Formula  Space group  System  Theory  Remark  Electron affinity [eV]  measured
CSi2  Imm2  (100) slab, d_slab = 6.4 Å  PBE  -  4.9  -
BiSSbTe2  Pm  (010) slab, d_slab = 14.7 Å  PBEsol  -  4.4  -
HfO4Zr  Cmmm  (010) slab, d_slab = 10.4 Å  LDA  -  4.7  -
BGaInP3  P3m1  (11-20) slab, d_slab = 3.7 Å  HSEsol  -  3.6  -
rock salt AgCl  -  (110) slab, d_slab = 15.4 Å  PBEsol  -  4.7  AgCl (Fm-3m): electron affinity 3 eV
antifluorite K2Se  Fm-3m  (111) surface, 12.9 Å film  PBE+D3  -  1.2  -
ilmenite NaSbO3  R-3  (10-11) surface, 13.5 Å film  PBE  -  4.5  -
RuSeTe  Pmn21  (100) slab, d_slab = 7.9 Å  r2SCAN  -  4.8  -
LiO3Ta  Cmcm  (100) slab, d_slab = 9.9 Å  LDA  -  4.6  -
niningerite (MgS)  -  (001) slab, d_slab = 12.9 Å  RPBE+D3  -  2.5  -
SSeSn  Cm  freestanding sheet, 2-layer stack  PBE+D3(BJ)  doubtful  5.3  -
Ga6S2Se3Te  -  freestanding sheet  PBE  doubtful  3.8  -
Al3As2Ga2Sb3  Cm  (010) slab, d_slab = 8.5 Å  PW91  -  3.8  -
cubic SrF2  Fm-3m  (111) surface, 10.0 Å film  PBEsol  -  1.3  -
wurtzite MgTe  P63mc  (10-10) surface, 8.0 Å film  PBE  -  3.4  -
Cd2HgS5Zn2  R3m  (11-20) slab, d_slab = 8.1 Å  PBE  -  4.4  -
Cs2O  R-3m  (11-20) slab, d_slab = 10.7 Å  PBE0@PBE  -  1.1  Cs2O (R-3m): electron affinity 0.6 eV (n-type)
Ge2SeTe  P21/m  sheet, 1 layer  PBE0@PBE  -  3.2  -
C3GeSi3Sn  R3m  (11-20) slab, d_slab = 8.4 Å  r2SCAN  -  4.5  -
InN  -  (10-10) slab, d_slab = 9.2 Å  r2SCAN  -  4.7  InN (P63mc): electron affinity 5.8 eV (approximate)
cubic BN  -  (110) slab, d_slab = 16.7 Å  PBE  -  4.2  BN (cubic, F-43m): electron affinity -0.3 eV
PbSe2Sn  -  freestanding sheet  PBE  doubtful  3.1  -
Hf2SnS6  C2/m  sheet, 2 layers  r²SCAN+D3(BJ)  -  5.5  -
C2GeSi3  Imm2  (100) slab, d_slab = 6.2 Å  PBEsol  -  4.8  -